Computed values

According to SevenNet-l3i5 (machine-learned potential), SnLi2GeSe4 in #8 has a heat of formation of -0.69 eV atom⁻¹. At the PBEsol+D3 level, ZnCd2O3 in Cmc21 (remark: doubtful: it includes the strain energy of another functional's geometry) shows a heat of formation of -1.18 eV atom⁻¹.